Formula, Symmetry, System, Method, Remark, Result
Ni4AgCuSn2, R-3m, under +1.6% of biaxial strain in the (0001) plane ({111} on the underlying cubic axes), r²SCAN, -, DOS within ~0.4 eV of E_F 0.568 states/eV per atom
orthorhombic ordered Hf0.75Zr0.25Al3, Amm2, -, PBE, -, DOS within ~0.4 eV of E_F 0.299 states/eV per atom; ΔH_mix relative to ZrAl3 (Fmmm) and HfAl3 (Fmmm) -0.044 meV/atom
TiOBr, Pmmn, -, LAK, -, DOS within ~0.4 eV of E_F 0.526 states/eV per atom
hexagonal MoVS2Se2, P-6m2, "chlorine on the sulfur site, sublattice concentration 1/8", PBE+D3(BJ), doubtful, DOS within ~0.4 eV of E_F 0.400 states/eV per atom